Compound, Functional, Density of electronic states g(E) within roughly 0.2 eV on either side of the Fermi level [states/eV per atom], Mean Fermi speed [10⁵ m/s], Arithmetic mean of the Voigt and Reuss shear moduli [GPa], VRH Young's modulus [GPa], Elastic stiffness coefficient c11 [GPa], Elastic stiffness coefficient c12 [GPa], experiment
Pt, PBE, 1.887, 4.080, 61.24, 169.9, 313.0, 219.4, "shear modulus = 61 GPa (polycrystal, 291 K, pure, cast), Young's modulus = 168 GPa (293 K), C11 = 347 GPa (fcc), C12 = 250.7 GPa (cubic, single crystal)"